First-principles data

| compound | space group | case | theory | result |
|---|---|---|---|---|
| monoclinic Ag-Co compound Ag₇Co₃ | C2/m | - | GGA-PBEsol | electronic density of states near the Fermi level (within about 0.2 eV) 0.674 states/eV per atom; degree of spin polarisation around E_F -59.03 %; maximum site-projected spin moment 1.780 μB |
| tetragonal molybdenum nitride (Mo₄N₃) | I4/mmm | - | DFT-LDA | electronic density of states near the Fermi level (within about 0.2 eV) 0.926 states/eV per atom |
| orthorhombic tungsten germanide (W₅Ge) | Cmmm | - | optB88-vdW | electronic density of states near the Fermi level (within about 0.2 eV) 0.717 states/eV per atom |
| alpha-WP₂ | - | +3.38% shear, axes [010] and [100] | r²SCAN | electronic density of states near the Fermi level (within about 0.2 eV) 0.269 states/eV per atom; energy difference ΔE with respect to the unstrained lattice 6.392 meV per atom; shearing stress (τ) 4.127 GPa |
| TiNbNi2Cd2 | P-3m1 | - | DFT-LDA | electronic density of states near the Fermi level (within about 0.2 eV) 0.543 states/eV per atom |
| cubic V-Cd compound VCd₃ | Pm3̄m | constrained to the NbCd₃ lattice | HSE | electronic density of states near the Fermi level (within about 0.2 eV) 0.409 states/eV per atom; degree of spin polarisation around E_F -11.24 %; maximum site-projected spin moment 2.404 μB |
| cubic Fe-Ga compound FeGa | Pm3̄m | - | rev-vdW-DF2 | electronic density of states near the Fermi level (within about 0.2 eV) 1.195 states/eV per atom; mean Fermi velocity ⟨v_F⟩ 2.724 10⁵ m/s; degree of spin polarisation around E_F -72.47 %; G_VRH 84.36 GPa; E_VRH 220.0 GPa; second-order elastic constant C11 249.0 GPa |
| orthorhombic Mo-Pt compound Mo₃Pt₅ | Pmm2 | +3.6% strain applied along the [100] axis | r2SCAN+D3(BJ)+SOC | electronic density of states near the Fermi level (within about 0.2 eV) 0.808 states/eV per atom |
| monoclinic Sn₃Se₃S₂Te | Cm | constrained to the W₃Se₃S₂Te lattice | rev-vdW-DF2 | electronic density of states near the Fermi level (within about 0.2 eV) 0.359 states/eV per atom |
| tetragonal La₂AsBi | P4/mmm | constrained to the Y₂AsBi lattice | MS1 | electronic density of states near the Fermi level (within about 0.2 eV) 0.114 states/eV per atom |
| tetragonal scandium rhenium platinum silicide (Sc₂RePt₃Si₄) | P4̄m2 | constrained to the Y₂RePt₃Si₄ lattice | PBEsol+SOC | electronic density of states near the Fermi level (within about 0.2 eV) 0.443 states/eV per atom |
| tetragonal Nb-Mo compound NbMo₈ | I4/mmm | biaxially strained by -1% in the (001) plane | HSE | electronic density of states near the Fermi level (within about 0.2 eV) 0.412 states/eV per atom |